First-principles data

## double perovskite MoCaBa2O6, under biaxial strain of +1.5% in the (001) plane
HSE06@PBE results
calculated E_g^dir: 3.895 eV